DFT results

crystal & case & method & remark & ⁶⁹Ga isotropic hyperfine coupling constant [MHz] & ⁶⁹Ga principal hyperfine coupling (smallest in magnitude) [MHz] & ⁶⁹Ga hyperfine tensor eigenvalue of second-largest magnitude [MHz] & ⁶⁹Ga HFC tensor principal value of greatest magnitude [MHz] \\
\hline
non-crystalline InGaZnO$_{4}$ & Ga atom (neighbours O at 1.81, 1.86 and 1.88 Å; nearest metal Zn at 2.68 Å; 1.88 Å from the defect) with the most spin in its sphere at an O vacancy holding one H (charge 0; as H on metal; the missing O was bonded to 1 In, 1 Ga and 1 Zn; nearest metals Ga at 1.9 Å, Zn at 1.9 Å, In at 2.5 Å, Ga at 2.6 Å and In at 2.9 Å) & LAK on r²SCAN geometries & not checked against measurements; a learned potential made the glass; it may ionize in a larger cell; the isotropic part lacks core polarization; this form is never the stable one in HSE06 & 2102 & 2019 & 2021 & 2267 \\
non-crystalline Ga-Zn oxide of metal composition Ga:Zn = 1:2 & Ga atom (neighbours O at 1.85, 1.92, 1.94, 2.05 and 2.08 Å; nearest metal Ga at 2.79 Å; 5.01 Å from the defect) at an O vacancy holding one H (charge 0; as H on metal; the missing O was bonded to 4 Zn; nearest metals Zn at 1.5 Å, Zn at 1.6 Å, Zn at 1.8 Å, Zn at 2.4 Å and Zn at 3.5 Å) & LAK on r²SCAN geometries & not checked against measurements; a learned potential made the glass; the isotropic part lacks core polarization; this form is never the stable one in HSE06 & 29.6 & 27.2 & 27.7 & 33.8 \\